Simulation summary

RPBE//rev-vdW-DF2 predicts that CCHCHCCCO adsorbed on Ir(211) (remark: the same calculation in rev-vdW-DF2 missed its lab check) has a formation energy taking CH4(g), H2O(g) and H2(g) as reference states of 9.03 eV.
DFT-r2SCAN gives an O atom (bonded to 2 In and 2 Zn; to 3 In and 1 Zn without the defect; 1.59 Å from the defect) at an O vacancy holding one H (charge +1; as H on metal; the missing O was bonded to 3 In and 1 Zn; nearest metals Zn at 1.6 Å, In at 2.1 Å, In at 2.6 Å, Zn at 3.0 Å and In at 3.0 Å) in amorphous 5:1:3 indium-gallium-zinc oxide (remark: such values missed their lab check; a learned potential made the glass) a NQCC C_Q for ¹⁷O of 4.14 MHz and a ηQ of 0.84.
ωB97M-V//ωB97X-D3(BJ) gives the gas-phase reaction e + CrOCl3 → CrOCl2 + Cl⁺ + 2e (remark: not checked against measurements) a thermodynamic threshold (T = 0 K) of 14.97 eV.
DFT-r2SCAN gives hexagonal PtPb (remark: not checked against measurements) a combined area of the spin-up and spin-down Fermi surfaces of 30.0 Å⁻², a vF (Fermi-surface average) of 9.69 ×10⁵ m/s and an electronic density of states at the Fermi energy, N(EF) of 0.489 states/(eV atom).
DFT-r2SCAN predicts that Lu- and Nb-codoped o-Hf0.5Zr0.5O2 (Pca2₁), Lu at 12.5% and Nb at 12.5% of the cation sublattice (stress-free, one quasi-random Hf12Zr12Lu4Nb4O64 cell) (remark: not checked against measurements) has a cell length a of 5.273 Å, a b-axis lattice constant of 5.054 Å and a lattice constant c of 5.086 Å.
PBEsol on rescaled r2SCAN geometries predicts that a freestanding (100) thin film (t = 0.72 nm) of nickel monoaluminide (NiAl) (space group Pm-3m) (5 atomic layers, both faces Al-terminated, with 6.1 F atoms/nm² adsorbed in an ordered layer on the top face) (remark: this method missed its lab check on elements' work functions) has a work function Φ averaged over both faces of 4.89 eV.
r2SCAN + transition-state theory gives an O vacancy in amorphous In-Ga oxide (In:Ga = 2:1) (remark: a learned potential made the glass; not checked against measurements) a std. dev. over samples of the defect's diffusion activation energy, q = +2, 100–400 °C of 0.25 eV.
binary-encounter-Bethe (BEB) theory on Hartree-Fock orbitals with an ωB97M-V threshold predicts that gaseous Ta(tBu)Cl4 (name: (tert-butyl)tetrachlorotantalum) (remark: not checked against measurements; Hartree-Fock's electronic state may differ from DFT's) has a total cross section for ionization by electron impact at 100 eV of 25.0 Å², a total cross section for ionization by electron impact at 200 eV of 19.7 Å², a total cross section for ionization by electron impact at 500 eV of 11.5 Å² and a total cross section for ionization by electron impact at 1000 eV of 6.94 Å².